compound	symmetry	system	functional	wavenumber of the lowest-lying optical phonon at the Brillouin zone centre (negative if imaginary) [cm-1]
Hf$_{2}$ZrSe$_{6}$	P$\bar{3}$1m	at p = 6 GPa	r2SCAN+rVV10	66.17
B2 PdIn	-	under biaxial strain of +3% in the (001) plane	LAK	114.7